Compound & System & Functional & Remark & Result \\
\hline
CH$_{3}$OH on C$_{2}$H$_{5}$-precovered Ru(0001) (5.9 C$_{2}$H$_{5}$/nm²) & in-plane cell area 1.02 nm² & rev-vdW-DF2 & - & r(C–H) within the adsorbate 1.10 Å; r(C–O) within the adsorbate 1.43 Å; r(O–H) within the adsorbate 0.97 Å \\
Ru(cyclo[CH2CHCHCHCHCH])(C6H6) adsorbed on Al/Ru-terminated RuAl(110) & - & rev-vdW-DF2 & an adsorbate's ring lies on the surface, and has nearly left its metal & r(C–H) within the adsorbate 1.14 Å; longest C–C bond in the adsorbed species 1.54 Å \\